DFT results

At the r2SCAN ΔSCF level, a Ga atom (with a share of the trapped electrons; neighbours O at 1.83, 1.89 and 1.91 Å; nearest metal In at 2.66 Å; 1.68 Å from the defect) at an O vacancy (charge 0; the missing O was bonded to 1 In, 1 Ga and 1 Zn; nearest metals In at 1.6 Å, Ga at 1.7 Å, Zn at 2.2 Å, Zn at 3.0 Å and Ga at 3.6 Å) in amorphous InGaZnO4 (remark: not checked against measurements; a learned potential made the glass) shows a XPS chemical shift ΔEb of the Ga 2p level relative to its mean in the defect-free film of 0.04 eV. At the rev-vdW-DF2 level, an ordered monolayer of the thiol C12H26S (R-SH → RS* + ½ H2, R = dodecyl) on bare (111)-oriented silver surface (surface density 4.63 molecules per nm², 1 in each cell) (remark: this kind of calculation missed its lab check; without the metal adatoms that real thiolates bind) shows an adlayer thickness from the outermost atom of the uncoated surface to that of the adsorbates, disregarding hydrogen of 14.5 angstrom. At the r2SCAN+rVV10 level, one NO molecule in organosilicate glass (SiCOH) with one methyl group to three Si (modelled as Si30C10O55H30) (at one cell's bottleneck, centred 1.66 Å from the nearest atom of the undisturbed glass, closest contact N to H 2.18 Å) (remark: the glass is a bond-switching model; the search can miss sites where the gas takes an electron or reacts; the barrier is only a lower bound for its path; the top is approximate, as no saddle converged) shows a hop length d over the migration barrier of 3.7 angstrom and a maximum net displacement of a glass atom in the jump over the barrier of 1.9 angstrom. According to r2SCAN+rVV10//rev-vdW-DF2, the formation of ScCl2* and CH3CH(CH2)CH3* from Sc(CH3CH(CH2)CH3)Cl2* on Al3Sc(111) terminated by both Al and Sc atoms (remark: this method puts whole depositions too far uphill) has a ΔrE for separately adsorbed species of 0.12 eV. At the HSE06 ΔSCF on r2SCAN geometries level, an O atom (neighbours In at 2.10 Å (which has 5 O), In at 2.21 Å (6 O), In at 2.21 Å (6 O); 2.48 Å from the defect) at an O vacancy (charge +2; the missing O was bonded to 3 In; nearest metals In at 2.5 Å, In at 2.7 Å, In at 2.8 Å, In at 2.9 Å and In at 3.6 Å) in amorphous In2O3 (remark: not checked against measurements; a learned potential made the glass; without the cell's charged background, about 0.2 eV higher per unit of positive charge) shows a XPS chemical shift ΔEb of the O 1s level relative to its mean in the defect-free film of -0.57 eV. According to r2SCAN meta-GGA, an O atom (bonded to 1 Ga and 3 Zn; 3.83 Å from the defect) at interstitial H (charge -1; as a hydroxyl; nearest metals Zn at 2.4 Å, Zn at 2.4 Å, Zn at 2.6 Å, Ga at 2.7 Å and Ga at 2.8 Å) in a-In–Ga–Zn–O with cation ratio In:Ga:Zn = 1:3:6 (remark: not checked against measurements; a learned potential made the glass; metals trap two of the electrons, and in HSE06 such forms are almost never as stable as charge +1; includes a lasting rearrangement of the glass; without the cell's charged background, about 0.2 eV higher per unit of positive charge; with the core hole its sign may differ) has an initial-state oxygen 1s core-electron binding energy minus its mean value in the film without defects of -0.01 eV and an initial-state O 1s core-level shift (CLS) from the same atom's binding energy in the pristine structure of -0.18 eV. According to TASK on r2SCAN geometries, Si3Ge (P-4m2) with a substitutional Sb concentration of 2.5×10²⁰/cm³ (0.694% of Si lattice sites) (ordered alloy, periodic array of neutral dopants, site beside 2 Si and 2 Ge, at the undoped r2SCAN lattice, site symmetry mm2, no spin-orbit coupling) (remark: not checked against measurements; another form is close in energy, and other methods may prefer it) has a free electrons per dopant of 1. At the optB88-vdW//r2SCAN+rVV10 level, bis(tert-butylimido)bis(dimethylamido)molybdenum adsorbed on a full inhibitor layer of acetylacetone (enol) (bound by Hacac → C5H7O2* + ½ H2; 2.7 per nm²) on W (110), bare (surface cell area 1.48 nm²) (remark: not checked against measurements) shows an adsorption energy of the intact molecule, negative when bound of -1.08 eV. At the LAK + Landauer transport level, O_i in the asymmetric Σ23 (40.5°) (5 -14 3)/(-5 -13 6) GB, bcc Mo (site 2 of 86, sorted from most to least stable with an ML potential, 0.66 solute atoms nm⁻²) (remark: the same calculation in r2SCAN missed its lab check on pure metals' clean boundaries) shows an impurity-induced excess boundary resistance (resistance × area) of 0.058 fΩ m², a resistance–area product (RA) of 1.03 fΩ m², a R̄ (incident from (5 -14 3) grain) of 55.2 %, a R̄ (incident from (-5 -13 6) grain) of 54.4 % and a Landauer–Büttiker conductance per unit area of 0.5301 ×10¹⁵ S/m². According to r2SCAN+rVV10//rev-vdW-DF2, the reaction cyclo[C(CH2CH3)CH2CHCHCHCH]* → PhEt* + H* on Ru(10-11) (PhEt: ethylbenzene) (remark: not checked against measurements) has a ΔrE for separately adsorbed species of -0.87 eV. According to HSE06 (partly with r2SCAN force constants) + T-matrix and Boltzmann transport, a fluorine atom occupying a nitrogen lattice site in wurtzite GaN (charge state 0, off-center F resembling a vacancy-interstitial pair, defect density 1e20 cm⁻³, directional average) (remark: the same calculation in r2SCAN missed its lab check; rough, as an atom is too loosely held to be harmonic) has a κL reduction at 300 K of 67 % and a defect contribution to the thermal resistivity at 300 K of 8.6 m K/kW. According to optB88-vdW//r2SCAN+rVV10, HfI4 adsorbed on a full inhibitor layer of butylphosphonic acid (bound by BuPO3H2 + OH* → PC4H10O3* + H2O; 3.4 per nm²), less one molecule per cell, on a-SiO2 with a surface OH coverage of 4.1 per nm² (surface cell area 1.45 nm²) (remark: not checked against measurements; one patch of a glass that a learned potential made; the slab has a lower form) has an adsorption energy of the intact molecule, negative when bound of -2.30 eV. At the one-shot HSE06 on r2SCAN+rVV10 orbitals and geometries level, a freestanding HfO2 membrane with (001) faces and 6 cation layers, derived from the polar oIII polymorph (Pca2_1) (polar axis along c, 1×2 cell, OH⁻ added to the positive face and H⁺ to the negative face, 2 of each per 52 Å² cell) (remark: not checked against measurements; rough, as the bare film leaves this phase) shows an E_ads per charge pair put on the faces of the bare film by taking up H2O (negative if favourable) of -0.639 eV. According to TASK on r2SCAN geometries, SnO2 (P42/mnm) with a substitutional tantalum concentration of 1.7×10²¹ cm⁻³ (6.25% of the tin positions) (periodic neutral impurities, r2SCAN lattice of the undoped host, spin-orbit coupling neglected) (remark: the same calculation in HSE06 missed its lab check; the band is ill-defined, so it's taken as rigid; the Fermi level is uncertain; dopant states pin the Fermi level, so the carrier count is an estimate) has a Fermi energy EF above the valence-band maximum (VBM) of 4.098 eV and an upward shift of the absorption onset energy of 1.646 eV. At the r2SCAN on r2SCAN+rVV10 geometries level, reacted AlH3(NMe3) (split into C3H9AlN (on Ir) and 3 × H (on Ir)) on bare (111)-oriented iridium surface (θ = 0.98 nm⁻²) (remark: other products may be lower) shows an adsorbate-modified work function of 2.62 eV. At the r2SCAN meta-GGA level, an added O atom (bonded to 2 Ti at 1.86 to 2.08 Å and 1 Zr at 1.99 Å; 1.7 Å into the amorphous ZrO2 from the electrode's outer plane) at interstitial O (1.7 Å into the amorphous ZrO2 from the electrode's outer plane) in a stack of amorphous ZrO2 layer between (001)-oriented TiN electrodes with an additional 5.2 oxygen atoms per square nanometre (remark: one small model of the interface; includes a wider rearrangement of the stack; atoms move off their sites) shows a ground-state atoms-in-molecules (AIM) charge on O of -1.17 e and a screening charge (electrons gained) on the core-hole atom in bands within roughly 1 eV of EF of -0.01.